{"compound": "Rb5PaO5", "space_group": "C2/c", "method": "r²SCAN", "electric field gradient Vzz at Pa [×10²¹ V/m²]": 85.9, "asymmetry parameter of the electric field gradient at Pa": 0.07}
{"compound": "Pt9Si2Sb", "space_group": "P4/mmm", "method": "r²SCAN", "electric field gradient Vzz at Si [×10²¹ V/m²]": -0.56, "asymmetry parameter of the electric field gradient at Si": 0.00, "electric field gradient Vzz at Sb [×10²¹ V/m²]": 6.11, "asymmetry parameter of the electric field gradient at Sb": 0.00, "Sb quadrupolar coupling magnitude [MHz]": 80.3, "highest Sb NQR frequency [MHz]": 24.1}
{"compound": "RbKB2Br8", "space_group": "R-3", "method": "r²SCAN+rVV10", "electric field gradient Vzz at Rb [×10²¹ V/m²]": -1.54, "asymmetry parameter of the electric field gradient at Rb": 0.00, "Rb quadrupolar coupling magnitude [MHz]": 4.96, "highest Rb NQR frequency [MHz]": 2.48, "electric field gradient Vzz at K [×10²¹ V/m²]": -0.196, "asymmetry parameter of the electric field gradient at K": 0.00}
{"compound": "Mn2FeAs2", "space_group": "Ibam", "method": "r²SCAN", "electric field gradient Vzz at As [×10²¹ V/m²]": 1.21, "asymmetry parameter of the electric field gradient at As": 0.57, "As quadrupolar coupling magnitude [MHz]": 9.09, "highest As NQR frequency [MHz]": 4.79}
{"compound": "Ba2MgZn3Si4", "space_group": "P-4m2", "method": "r²SCAN", "electric field gradient Vzz at Ba [×10²¹ V/m²]": 4.99, "asymmetry parameter of the electric field gradient at Ba": 0.24, "Ba quadrupolar coupling magnitude [MHz]": 28.5, "highest Ba NQR frequency [MHz]": 14.4, "electric field gradient Vzz at Mg [×10²¹ V/m²]": -0.77, "asymmetry parameter of the electric field gradient at Mg": 0.00}
{"compound": "Mg5Ag2Ga5", "space_group": "C2/m", "method": "r²SCAN", "electric field gradient Vzz at Ag [×10²¹ V/m²]": 6.58, "asymmetry parameter of the electric field gradient at Ag": 0.11}
{"compound": "AgZn2WO6", "space_group": "P2_1/c", "method": "r²SCAN", "electric field gradient Vzz at Ag [×10²¹ V/m²]": 4.85, "asymmetry parameter of the electric field gradient at Ag": 0.77, "electric field gradient Vzz at Zn [×10²¹ V/m²]": 4.49, "asymmetry parameter of the electric field gradient at Zn": 0.98, "Zn quadrupolar coupling magnitude [MHz]": 13.2, "highest Zn NQR frequency [MHz]": 3.52}
{"compound": "Ce2Fe17N3", "space_group": "R-3m", "method": "r²SCAN", "electric field gradient Vzz at N [×10²¹ V/m²]": -2.67, "asymmetry parameter of the electric field gradient at N": 0.12, "N quadrupolar coupling magnitude [MHz]": 1.32, "highest N NQR frequency [MHz]": 1.03}